- ZnY$_2$ [I4/mcm]: HSE calculated band gap 0.00 eV
- CdAgPO$_4$ [I$\bar{4}$]: HSE calculated band gap 3.05 eV
- GaMo$_2$C MAX phase [P6$_3$/mmc]: HSE density of states within about 0.2 eV of the Fermi level 0.449 states/eV per atom
- Ge-II: GGA-PBEsol density of states within about 0.4 eV of the Fermi level 0.418 states/eV per atom, highest zone-centre vibration of the computed cell 205.9 cm⁻¹
- CoB$_2$ [P6$_3$/mmc], on the lattice of RuB2: HSEsol (remark: without LO-TO splitting) highest zone-center phonon 588 cm-1
- AgTl4AlSe8 [P-42m], on the lattice of AgIn4AlSe8: SevenNet-l3i5 (machine-learned potential) lowest optical phonon at the zone centre (negative if imaginary) 21.27 cm⁻¹
- BiLiCs$_2$Cl$_6$ [Fm$\bar{3}$m]: GGA-PBEsol lowest optical phonon at the zone centre (negative if imaginary) 25.37 cm⁻¹
- MnGe$_2$I$_6$ [C2/m], on the lattice of MgGe2I6: mBJ largest spin moment on one atom 4.345 μB
- CdHOBr [P6$_3$mc], +4.5% biaxial strain in the (0001) plane, other dimensions held: GGA-PBEsol calculated band gap 1.59 eV
- BaCa5Ga2O2 [I4/mmm]: SevenNet-l3i5 (machine-learned potential) bulk modulus 44 GPa
- Sc$_4$As$_3$S [Cmmm], +2% biaxial strain in the (001) plane, other dimensions held: r²SCAN mean distance to the nearest neighbour 2.733 Å, shortest distance from Sc to its first shell of neighbours 2.728 Å, longest distance from Sc to its first shell of neighbours 2.767 Å
- MnP-type NiSi, -3% uniaxial strain along [001]: DFT-LDA density of states within about 0.2 eV of the Fermi level 0.221 states/eV per atom, energy relative to the unstrained cell 4.946 meV/atom, uniaxial stress, positive in tension -4.846 GPa